Computed values

We ran PBEsol on Sc3Ru2Ga (space group P4/mmm) (-1% isotropic strain within the (001) plane) and found that its calculated bandgap energy is 0.00 eV.
When La2TaN3O (space group Immm) is calculated with HISS (remark: without LO-TO splitting), the top zone-centre optical mode is 677 cm⁻¹.
We ran PBEsol+DMFT on CoPtNi5 (space group R3m) and found that its max. long-lived d moment (PM state) is 1.307 μB, its max. d-shell μ_inst is 1.791 μB and its mass enhancement factor is 2.622.
We ran r2SCANh on C3Si (space group Pmma) (biaxially strained by +4.5% in the (001) plane, cell otherwise fixed) and found that its calculated bandgap energy is 1.69 eV.